Calculated properties

| crystal | symmetry | functional | formation energy [eV per atom] |
|---|---|---|---|
| CaZn3Se4 | R3m, #160 | DFT-HSE06 | -1.07 |